{"compound": "NbVIr10", "space_group": "C2/m", "system": "on the lattice of ZrNbIr10", "method": "HISS", "electronic density of states near the Fermi level (within about 0.4 eV) [states/eV per atom]": 0.451}
{"compound": "PtNiPdSi2", "space_group": "Pmc21", "system": "+1.2% equibiaxial strain in (100)", "method": "r2SCAN", "average volume per atom [Å^3/atom]": 13}
{"compound": "TaB2", "space_group": "P6/mmm", "system": "cell parameters taken from CrB2", "method": "PBEsol", "mean nearest-neighbor separation [Å]": 1.888, "mean distance d_avg of the 12 nearest atoms from the Ta site [Å]": 2.250}
{"compound": "PtLa2As2", "space_group": "P63/mmc", "method": "r2SCAN", "electronic density of states near the Fermi level (within about 0.2 eV) [states/eV per atom]": 0.151}
{"compound": "Al4Ru5Ta", "space_group": "P4/mmm", "method": "PBEsol", "average volume per atom [Å^3/atom]": 14}
{"compound": "CO2", "space_group": "Pnma", "method": "MVS", "calculated lowest direct band-gap energy E_dir [eV]": 7.994}
{"compound": "MoNb2Ta3C6", "space_group": "P3m1", "method": "PBEsol", "formation energy [eV per atom]": -0.5}
{"compound": "CoCrGe", "space_group": "P63/mmc", "method": "r2SCAN", "total magnetic moment per atom [μB per atom]": 1.1}